compound, symmetry, theory, density of electronic states g(E) within roughly 0.2 eV on either side of the Fermi level [states/eV per atom]
C3GeSn2, #156, LDA, 0.203